Be8Ta3Ti [Fmmm]; DFT-PBEsol (remark: without LO-TO splitting); top zone-centre optical mode 723 cm^-1
Pt3Al5 [Cmmm]; EAM (force field) (remark: doubtful: it relaxed to a cell whose proportions differ from the given one's by over 8%; without LO-TO splitting); top zone-centre optical mode 311 cm^-1
C6H4ClBi3 [P-1]; PET-MAD-S 1.6+D3(BJ) (machine-learned potential) (remark: without LO-TO splitting); top zone-centre optical mode 3148 cm^-1
Y2Ir4InGe3 [P-4m2]; PET-OMat-S (machine-learned potential) (remark: without LO-TO splitting); top zone-centre optical mode 288 cm^-1
Ta3WGe3 [R3m]; MACE-MPA-0 (machine-learned potential) (remark: without LO-TO splitting); top zone-centre optical mode 165 cm^-1
La2NiCuGe4 [Amm2]; SevenNet-0 (machine-learned potential) (remark: without LO-TO splitting); top zone-centre optical mode 238 cm^-1
Rh2Pd3 [R-3m]; PET-OMat-S (machine-learned potential) (remark: without LO-TO splitting); top zone-centre optical mode 231 cm^-1
HfRh6Ga [P4/mmm]; PET-OMat-S (machine-learned potential) (remark: without LO-TO splitting); top zone-centre optical mode 210 cm^-1
MgFeIr2 [Fm-3m]; PET-OMat-S (machine-learned potential) (remark: without LO-TO splitting); top zone-centre optical mode 348 cm^-1
Cs2CdSbH [P21/m]; PET-OMat-S (machine-learned potential) (remark: without LO-TO splitting); top zone-centre optical mode 1120 cm^-1
CdZrO3 [Pnma]; MACE-MPA-0 (machine-learned potential) (remark: without LO-TO splitting); top zone-centre optical mode 706 cm^-1
La2Ru3CoPb4 [P-4m2]; PET-OMat-S (machine-learned potential) (remark: without LO-TO splitting); top zone-centre optical mode 215 cm^-1